{"formula": "zinc-blende aluminium nitride", "expt.": "band gap = 5.4 eV (zincblende, 298 K)", "xc": "CAM-B3LYP", "calculated largest gap near EF [eV]": 7.883, "calculated gap between the highest occupied and lowest unoccupied levels [eV]": 7.883}
{"formula": "BaAu3Si", "sg": "C2/m", "xc": "r2SCAN", "density of states N(E) averaged over approximately EF ± 0.4 eV [states/eV per atom]": 0.397}
{"formula": "ordered Zr0.25Ti0.75N", "sg": "Pmmm", "case": "Hf atom occupying a Ti lattice site (site 1 of 2), 1-in-12 replacement", "xc": "PBEsol", "density of states N(E) averaged over approximately EF ± 0.4 eV [states/eV per atom]": 0.389}
{"formula": "Ni2ZnSn4", "sg": "C2/m", "xc": "HISS", "V/N [Å³/atom]": 19.1}